First-principles data

Calculations on a Cl atom (bonded to 2 La of the surface) of reacted SiH2Cl2 (split into ClH2Si (on La and O) and Cl (on La)) on bare hexagonal La2O3(0001) (coverage 0.83 per nm²) with r²SCAN on r²SCAN+rVV10 geometries (remark: other products may be lower; a little less sure, as it converged slowly) yield a Bader atomic charge q(Cl) in the core-hole final state, hole charge counted of 0.00 e and a screening electrons gained by the adsorbate with the core hole (Bader count, which overstates charge transfer) of 0.18.

Calculations on the reaction Si-O + H2S → Si-SH + H-O of one molecule with one Si-O bond in P2O5-SiO2 glass with an atomic ratio Si:P of 8:1 (model composition Si32P4O74) (attack on the Si of an SiO4 unit at one 1.63 Å bond chosen for a low saddle point, leaving O shared by 2 Si with a bridging angle of 127°) with transition-state theory on r²SCAN+rVV10 (remark: not checked against measurements; the glass is a bond-switching model; may be several orders of magnitude too high; no tunnelling or back reaction) yield a common logarithm of the rate constant in s⁻¹ at T = 25 °C, given a molecule neighboring the bond of -9.8 and a lg r at 25 °C (reaction frequency r per bond in s⁻¹, gas uptake equilibrated at 1 bar) of -12.4.